Simulation summary

Task: estimate the PBEsol result for HfZr3N4 (space group Pm-3m).
Answer: density of states within about 0.4 eV of the Fermi level 0.307 states/eV per atom

Task: estimate the PBE result for the point defect As_Si in A15 trivanadium silicide (space group #223) (x_As = 12.5%) (remark: doubtful).
Answer: density of states within about 0.4 eV of the Fermi level 1.117 states/eV per atom

Task: estimate the PBEsol result for NaAlGe (space group #129).
Answer: density of states within about 0.4 eV of the Fermi level 0.160 states/eV per atom

Q: What does LDA give for CaGaN (space group #129)?
A: The density of states within about 0.4 eV of the Fermi level is 0.164 states/eV per atom.